Calculated properties

compound	symmetry	case	theory	remark	total magnetization of the cell [μ_B]	largest single-site spin moment (m_max) [μ_B]
Sr4RuGaO8	Cmmm	Na substituting for Sr (site 2 of 2), 25% Na	DFT-LDA	not the ground state; doubtful: the moment doesn't fit the electron count, so bands are partly filled on this k-mesh	1.9	0.872